First-principles data

Compound & Symmetry & Theory & Atomic volume [Å³ per atom] \\
\hline
SrHI3O9 & P21/c & PBE+D3 & 15.0 \\